Calculated properties

Q: What does r²SCAN give for GeV4Se4S4 (F-43m, cubic) (remark: the magnetic order is undecided)?
A: The total magnetic moment per atom is 0.0 μ_B/atom.

Q: What does r²SCAN give for ScTl2NaF6 (Fm-3m, cubic)?
A: The B0 is 49 GPa.